First-principles data

At the r2SCAN+rVV10 level, BL ZrSiTe shows an interlayer normal stiffness of 38.8 GPa/nm, a tangential stiffness of 38.1 GPa/nm and an interlayer gap d_gap (nucleus to nucleus) of 2.96 Å.

According to r2SCAN+rVV10, BL Bi₂S₃ has an interlayer normal stiffness of 39.4 GPa/nm, a tangential stiffness of 16.4 GPa/nm and an interlayer gap d_gap (nucleus to nucleus) of 2.79 Å.

According to r2SCAN+rVV10, BL ScOBr (remark: this method failed a lab check: normal stiffness) has an interlayer normal stiffness of 38.7 GPa/nm.

At the r2SCAN+rVV10 level, BL SnF₄ (remark: this method failed a lab check: normal stiffness) shows an interlayer normal stiffness of 150 GPa/nm.

According to r2SCAN+rVV10, BL PtSe₂ has an interlayer normal stiffness of 39.9 GPa/nm, a tangential stiffness of 36.0 GPa/nm and an interlayer gap d_gap (nucleus to nucleus) of 2.80 Å.

According to r2SCAN+rVV10, BL PdAsS has an interlayer normal stiffness of 80.8 GPa/nm, a tangential stiffness of 11.4 GPa/nm and an interlayer gap d_gap (nucleus to nucleus) of 2.56 Å.

At the r2SCAN+rVV10 level, bilayer LuCl(OH)₂ (space group 62) (remark: this method failed a lab check: normal stiffness) shows an interlayer normal stiffness of 165 GPa/nm.